First-principles data

r²SCAN+D3(BJ) run on CSe2 (#64), P = 3 GPa finished: mean electron effective mass = 0.72 electron masses
LDA run on C12H10Cl2HgN2O4 (#2) finished: mean electron effective mass = 4.62 electron masses